Within PBEsol+D3(BJ)-ATM, MoPd4 (space group I4/mmm) is found to have a theoretical band gap E_g of 0.0 eV.